molybdomenite (PbSeO3): theory against experiment

Band gap: expt.: 3.17 eV | calculated: DD-RSH-CAM with spin-orbit coupling 4.79 eV; DD-r2SCANH with spin-orbit coupling 4.72 eV; HSE06 4.12 eV; PBEsol 2.78 eV; PBE0@PBE 4.67 eV; WC 2.75 eV; vdW-DF3-opt2 2.89 eV; vdW-DF2 2.48 eV; HSEsol 3.95 eV; LDA 2.66 eV; r2SCAN 3.45 eV; PBE 2.82 eV; G0W0 with spin-orbit coupling 4.39 eV; an optimally tuned hybrid with spin-orbit coupling 4.42 eV